Task: estimate the r2SCAN result for Nd2LuGa5O12 (I-42d).
Answer: E_form -2.75 eV/atom